Computed values

crystal	case	functional	remark	result
the gas-phase dissociative ionization e⁻ + Ru(MeCp)(NH2) → Ru(MeCp) + NH2⁺ + 2 e⁻	-	ωB97M-V//ωB97X-D3(BJ)	not checked against measurements	thermochemical threshold energy at 0 K 15.05 eV
HfO2:Ce (Pca2₁, Ce on 6.25% of cation sites)	in-plane cell vectors of the polar phase's (001) plane scaled by 0% biaxial strain, own orientation of lowest energy, one special quasi-random Hf30Ce2O64 cell	r2SCAN+rVV10	-	volume per cation site 33.61 Å³; mean in-plane stress (positive if tensile) 0.0 GPa
amorphous In-Ga oxide (In:Ga = 1:2)	Ga atom (neighbours O at 1.89, 1.93, 1.94, 1.97 and 2.22 Å; nearest metal In at 2.99 Å; 2.28 Å from the defect) at interstitial H (charge +1; as a hydroxyl; nearest metals Ga at 2.3 Å, In at 2.5 Å, In at 2.5 Å, Ga at 2.7 Å and Ga at 2.9 Å)	HSE06 ΔSCF on r2SCAN geometries	not checked against measurements; a learned potential made the glass; without the cell's charged background, about 0.2 eV higher per unit of positive charge	core-level Ga 2p binding-energy shift (relative to its element's mean in the defect-free film) 0.36 eV
amorphous 2:1:1 indium-gallium-zinc oxide	In atom (bonded to 6 O at 2.12 to 2.41 Å), quenched structure 4, no defects	HSE06 on r2SCAN geometries	such values missed their lab check, which had only other elements; a learned potential made the glass; the sign means little, as η is near 1	quadrupole coupling C_Q of ¹¹⁵In 138 MHz
Sc-substituted wurtzite AlN (25% cation-site substitution)	(0001) film, biaxial strain ε = -1%, one Al36Sc12N48 quasirandom cell, lowest-lying unconstrained +P to −P path found, 48 f.u.	DFT-LDA	not checked against measurements	switching barrier 83.5 meV per formula unit
amorphous SiO2 with 4.1 OH per nm²	reaction O-H* + Hf(OiPr)4 → O-Hf(OiPr)3* + iPrOH (Hf(OiPr)4 = tetraisopropoxohafnium) at a full inhibitor layer of (dimethylamino)trimethylsilane (bound by SiMe3(NMe2) + H* → SiC3H9* + C2H7N; 2.8 per nm²), less one molecule per cell,, 1.45 nm² cell	HSE06-D3(BJ)//r2SCAN+rVV10	not checked against measurements; from a constrained structure, not a true saddle; one patch of a glass that a learned potential made; the slab has a lower form	transition-state energy (relative to the separated reactants) -0.67 eV; shift of the transition-state energy by the inhibitor (inhibited less uninhibited surface, each at its best site) 0.68 eV
In-substituted wurtzite GaN (33.3% cation-site substitution)	(0001) layer under equibiaxial strain of +1%, one Ga32In16N48 special quasi-random cell, domain-wall-free polarity inversion through the h-BN-like layered structure	r2SCAN+rVV10	this method missed its lab check; real films switch at far lower fields	intrinsic coercive field from the path's steepest slope (forward) 37.1 MV/cm; intrinsic coercive field from the path's steepest slope (backward) 37.7 MV/cm
amorphous 2:1:2 indium-gallium-zinc oxide	O atom (bonded to 3 Zn; 2.75 Å from the defect) at interstitial H (charge +1; as a hydroxyl; nearest metals In at 2.6 Å, In at 2.7 Å, Zn at 2.7 Å, Zn at 2.8 Å and Zn at 3.0 Å)	r²SCAN	not checked against measurements; a learned potential made the glass; without the cell's charged background, about 0.2 eV higher per unit of positive charge; with the core hole its sign may differ	initial-state O 1s binding-energy shift (relative to its element's mean in the defect-free film) -0.30 eV; initial-state O 1s binding-energy shift (relative to the same atom without the defect) 0.08 eV
isolated slab with 2 metal-atom layers built from bulk P42/nmc Hf0.5Zr0.5O2 in the (001) orientation	2 O replaced (2 F for each) per 26 Å² surface cell per side, layer-by-layer Hf/Zr ordering, indices of the 3.6 × 3.6 × 5.2 Å bulk cell	r2SCAN+rVV10	not checked against measurements; the film left that phase as it relaxed, and what it became depends on the search	change from the bulk in the spacing between cation layers 1 and 2 (counted from the surface, mean of both faces) 4.3 %
16-formula-unit anatase TiO2 supercell with 1 Hf substituted for Ti	stress-free, space group P-4m2, the ideal anatase cell's axes a ≤ b, single domain at 0 K and fixed strain	r2SCAN+rVV10 with PBEsol's Born charges and ε∞	this method missed its lab check	permittivity between fields of ±1 MV/cm (along b) 60.9; polarization induced by 1 MV/cm (along b) 5.31 μC/cm²; energy density stored at 1 MV/cm (along b) 2.63 J/cm³
(OH + H)/Si(100)-(2×1) (one pair per dimer, all OH on one side of the row)	Hf atom (bonded to 4 Br, and to O of the surface) of intact adsorbed HfBr4, adsorption density 0.85 nm⁻²	r2SCAN ΔSCF on r2SCAN+rVV10 geometries	not checked against measurements; less sure for a transition metal in a compound	initial-state part of the Hf 4f7/2 shift (relative to Hf bonded to 4 Br in gaseous HfBr4) -0.66 eV
Ir(111) under 1.5% of biaxial compression	-	r2SCAN+rVV10	-	d-band centre of top-layer Ir relative to the Fermi level -2.44 eV